DFT results

phonons alone in r2SCAN, at 300 K predicts that the hafnium oxide Hf6O (P-31c) has an electron λ_mfp (300 K, r2SCAN) of 4.8 nm. r²SCAN predicts that TiGe2O6 (P42/mnm) (temperature: 300) has a r2SCAN BTE lattice thermal conductivity along c at room temperature of 20.24 W m⁻¹ K⁻¹. r²SCAN predicts that Ag3Be8Ga2AlO14 (P-3m1) has a ρ of 5.28 g/cm^3, a decomposition energy ΔE_d (compound minus competing phases) of 50 meV/atom and a cohesive energy of 5.51 eV atom⁻¹. HSE predicts that ScSbO3 (R-3) has a calculated E_g (direct) of 5.20 eV, a ρ of 3.77 g/cm^3 and a decomposition energy ΔE_d (compound minus competing phases) of 22 meV/atom.